First-principles data

We ran r2SCAN+rVV10 on H2 adsorbed on amorphous Si3N4 with 4.3 NH2 and 4.3 NH per nm², carrying the product of Ru(tmm)(CO)3 → Ru(tmm)(CO)2* + CO (1.16 nm² cell) (remark: one patch of a glass that a learned potential made; the slab has a lower form) and found that its shortest distance from the molecule's H to the surface's H is 2.43 Å and its net Bader charge of the adsorbed molecule is 0.00 e.

We ran r2SCAN+rVV10 on butylsilane adsorbed on non-crystalline SiO₂ with 4.1 surface OH groups per square nanometer (1.45 nm² cell) (remark: one patch of a glass that a learned potential made; the slab has a lower form) and found that its shortest distance from the molecule's H to the surface's H is 1.78 Å and its net Bader charge of the adsorbed molecule is 0.04 e.